Computed values

Compound; Space group; Case; Method; E_strain [meV/atom]; Uniaxial stress σ (positive in tension) [GPa]
Cs2PdHgBr6; I4/mmm; -3% uniaxial strain along [100]; PET-OMat-S (machine-learned potential); 1.226; -0.379